Computed values

[HSE06+D3] trigonal ordered In0.875Ga0.125Te0.375Se0.625 [P3m1, trigonal], at p = 1.5 GPa: theoretical E_gap = 0.7 eV
[DFT (PBEsol)] cubic Sn4LaCa [F-43m, cubic]: ΔEf = -0.5 eV atom⁻¹
[DFT (r2SCAN)] cubic ordered Sr0.25Ca0.75Po [Pm-3m, cubic]: electron effective mass = 0.36 m0
[MVS] rhombohedral PbMn2MgO6 [R3, rhombohedral]: density of states N(E) averaged over approximately EF ± 0.2 eV = 0.279 states/eV per atom, spin polarization near the Fermi level = 24.65 %, maximum local spin moment = 3.483 Bohr magnetons
[DFT (r2SCAN)] K2SnAs2 [Ibam]: bulk modulus B = 21 GPa
[GW (G0W0 from PBEsol)] rhombohedral NbLiO3 [R3c, rhombohedral]: theoretical lowest direct band-gap energy E_dir = 5.107 eV [experiment: smallest direct gap 3.9 eV (single crystal, 298 K, direct transition)]
[HSE06+D3] triclinic C6H16Al2Cl4N2 [P-1, triclinic], under uniaxial strain of -0.5% in the [010] direction: lattice parameter a = 6.762 Å, b lattice parameter = 7.290 Å, cell parameter along the c axis = 8.119 Å, density = 1.514 g/cm3, ⟨dNN⟩ = 1.309 Å, minimum distance from Cl to its nearest neighbors = 2.112 Å
[DFT (PBEsol)] monoclinic ordered AuAlS1.5Te0.5 [C2, monoclinic] (remark: doubtful: two programs disagree under PBEsol): theoretical lowest direct band-gap energy E_dir = 1.675 eV